Calculations on Na2InBiCl6 (space group R3, rhombohedral) with PET-OMat-S (machine-learned potential) yield a bulk modulus of 17 GPa.
With PET-MAD-S 1.6 (machine-learned potential), we obtain for NaSnF2Br (space group P21/m) a bulk modulus of 26 GPa.
With GGA-PBEsol, we obtain for RhCo5 (space group P-62m, hexagonal) a bulk modulus of 241 GPa.
With PET-OMat-S (machine-learned potential), we obtain for Cr2NiIr5 (space group I4/mmm, tetragonal) a bulk modulus of 282 GPa.